Calculated properties

free-standing fluorite (Fm-3m) CeO2(111) slab with 6 cation layers, bare 1×2 supercell of 102 Å² with 1 Zr substituting for Ce, dopants in cation layer 2 from the surface | r2SCAN+rVV10 (remark: not checked against measurements) | solution energy (taking up monoclinic ZrO2 and giving off fluorite CeO2): 0.552 eV per Zr | change in vacuum-level offset upon doping (face nearer the dopants minus far face): 0.00 eV